Calculated properties

Crystal & Method & Remark & Result \\
\hline
potassium hexachloroplatinate (110)/zinc selenide (110) stack & r²SCAN+rVV10 & - & work of separation (WoS) 0.11 J/m^2; shortest nearest-neighbor distance across the interface 2.68 Å; interface dipole -0.58 eV \\
Sn(100) deposited on B-terminated VB$_2$(0001) & r²SCAN+rVV10 & - & interfacial cleavage energy 1.71 J/m^2; work of adhesion (lesser of the work of separation and twice the metal surface energy) 1.19 J/m^2; contact angle 0 deg; separation between the metal and substrate slabs 2.41 Å \\
orthorhombic Ni$_3$B(010)/hexagonal BeO(10$\bar{1}$0) stack & r²SCAN+rVV10 & this method failed a lab check: work of separation & work of separation (WoS) 1.86 J/m^2 \\
β-Ta$_2$N(10$\bar{1}$0)/orthorhombic Na$_2$PtO$_2$(011) stack & r²SCAN+rVV10 & this method failed a lab check: work of separation & work of separation (WoS) 2.11 J/m^2 \\
Pnma IrSi(010) on Pa-3 PtAs2(110) & r²SCAN+rVV10 & this method failed a lab check: work of separation & work of separation (WoS) 2.53 J/m^2 \\
tetragonal Nb$_5$Ge$_3$(110)/D022 NbGa$_3$(101) stack & r²SCAN+rVV10 & - & work of separation (WoS) 3.78 J/m^2; shortest nearest-neighbor distance across the interface 2.54 Å; Φ(Nb$_5$Ge$_3$) − Φ(NbGa$_3$) -0.58 eV \\
La(111) deposited on NbB(010) & r²SCAN+rVV10 & - & interfacial cleavage energy 3.06 J/m^2; work of adhesion (lesser of the work of separation and twice the metal surface energy) 1.70 J/m^2; contact angle 0 deg; separation between the metal and substrate slabs 2.38 Å \\
SiC(110) (F$\bar{4}$3m)/β-Mg$_2$V$_2$O$_7$(001) stack & r²SCAN+rVV10 & - & work of separation (WoS) 2.47 J/m^2; shortest nearest-neighbor distance across the interface 1.67 Å; interface dipole 0.84 eV \\
hexagonal InGaO$_3$(10$\bar{1}$0)/trigonal BiPO$_4$(0001) stack & r²SCAN+rVV10 & - & work of separation (WoS) 0.97 J/m^2; shortest nearest-neighbor distance across the interface 1.84 Å; interface dipole -1.43 eV \\
CsCl-type NdHg(111)/monoclinic Nb$_2$O$_5$(100) stack & r²SCAN+rVV10 & this method failed a lab check: work of separation & work of separation (WoS) 1.96 J/m^2 \\
pyrite CoS$_2$(100)/cubic ThN(100) stack & r²SCAN+rVV10 & - & work of separation (WoS) 2.40 J/m^2; shortest nearest-neighbor distance across the interface 2.76 Å; Φ(CoS$_2$) − Φ(ThN) 2.81 eV \\
Ir(001) on VSi2(11−21) (C40 structure) & r²SCAN+rVV10 & this method failed its lab check & interfacial cleavage energy 5.20 J/m^2; work of adhesion (lesser of the work of separation and twice the metal surface energy) 5.20 J/m^2; contact angle 62 deg \\